| crystal | symmetry | system | theory | remark | result | experiment |
|---|---|---|---|---|---|---|
| theta-Ni2Si | P63/mmc | (10-12) surface, no spin | DFT-r2SCAN | - | surface energy 1.96 J/m² | - |
| BaCaTi2O6 | Amm2 | (100) surface | DFT-r2SCAN | from the mean of two faces 2.9 eV apart; about 0.4 eV more on a face of like energy; a learned potential puts a cut that couldn't be used 0.08 J/m² lower | semilocal electron affinity 2.38 eV; semilocal ionisation energy 4.89 eV | - |
| Ni5Pt2 | #12 | - | DFT-r2SCAN | - | magnetic moment 0.67 μB per atom | - |
| ThTcBr | R-3m | - | r2SCAN+rVV10 | - | bulk modulus 44 GPa | - |
| PtPb2 | #140 | - | DFT-r2SCAN | - | volume 23.8 Å³ per atom | - |
| Y3RhGa3 | #12 | (20-1) surface plane | RPBE | - | adsorption energy of N by RPBE -1.17 eV | - |
| RaSrAuSi3 | Fmmm | neutral Au vacancy, Au-rich | DFT-r2SCAN | - | formation energy 2.20 eV | - |
| KRh2P2 | #139 | - | DFT-r2SCAN | - | magnetic moment 0.00 μB per atom | - |
| chalcopyrite CuGaSe2 | I-42d | (110) surface | HSE06, as a correction to r2SCAN+rVV10 | - | ionisation energy by HSE06 5.62 eV; electron affinity by HSE06 4.23 eV | CuGaSe2 (I-42d): electron affinity 4 eV |
| BaAg2SnS4 | #23 | - | an optimally tuned hybrid (PBE-based) | - | tuned share of exact exchange at short range 27.7 %; spread of the Wannier function that it's tuned on 2.40 Å² | - |
| CsEr6CI12 | #148 | - | DFT-r2SCAN | - | shear modulus 12 GPa; Young's modulus 29 GPa | - |
| RbBa2Ta3O10 | P4/mmm | - | r2SCAN+rVV10 | - | bulk modulus 108 GPa | - |
| Fe7Ga3 | #12 | - | DFT-r2SCAN | - | formation energy -0.10 eV per atom | - |
| FeCo6Ga5 | Cmmm | - | DFT-r2SCAN | - | volume 11.6 Å³ per atom | - |
| LiCuSe2 | #58 | - | r2SCAN+rVV10 | - | formation energy -0.60 eV per atom | - |
| Y3SiN2 | #194 | (21-30) surface plane | DFT-PBEsol | - | surface energy 1.28 J/m² | - |
| Cu7PS6 | P213 | - | DFT-HSE06 | - | calculated band gap 2.08 eV | - |
| Ca2ZrTiGe2O10 | #2 | - | r2SCAN+rVV10 | - | volume 12.5 Å³ per atom | - |
| NaInS2 | #166 | - | DFT-r2SCAN | - | electronic permittivity by r2SCAN 5.34 | - |
| cubic BaFeO3 | Pm-3m | - | DFT-r2SCAN | - | formation energy -2.20 eV per atom | - |
| tricopper silicide | #194 | - | DFT-r2SCAN | - | density 7.78 g/cm³; energy above competing phases 24 meV/atom; states at Fermi level 0.25 per eV per atom | - |
| BaAu3Bi3 | P63/m | - | DFT-r2SCAN | - | formation energy -0.39 eV per atom | - |
| GaAl2P3 | #9 | - | r2SCAN+rVV10 | - | calculated band gap 1.85 eV | - |
| TlCo3S3 | R-3 | no spin | DFT-r2SCAN | - | volume 18.5 Å³ per atom | - |
| Ti6NbRh5 | Immm | - | DFT-r2SCAN | - | shear modulus 69 GPa; Young's modulus 186 GPa | - |
| CuHg2AlTe4 | #121 | - | r2SCAN+rVV10 | - | volume 30.7 Å³ per atom | - |
| BaCaCdSe3 | #63 | neutral missing selenium atom, Se-rich | DFT-HSE06 | - | formation energy 2.79 eV | - |
| Ba7SrCr8F40 | #1 | - | r2SCAN+U | - | bulk modulus 48 GPa | - |
| ScMo2O6 | #2 | - | r2SCAN+U+rVV10 | - | volume 11.6 Å³ per atom | - |
| Fe2CoAl | #71 | (112) surface plane | DFT-r2SCAN | on (112), O next to Fe, H to Co and Fe | barrier to splitting adsorbed H2O in r2SCAN 0.64 eV; barrier to splitting gaseous H2O in r2SCAN 0.09 eV; transition-state energy for splitting H2O in r2SCAN 0.094 eV | - |
| Ni5Ge3 | #15 | beryllium at an interstitial site | DFT-r2SCAN | with one Ni atom pushed out of its site | volume that one added Be atom takes up 6.3 Å³ | - |
| Ba24Sr11CaO36 | Pmm2 | - | r2SCAN0 | - | density 5.75 g/cm³; energy above competing phases 29 meV/atom | - |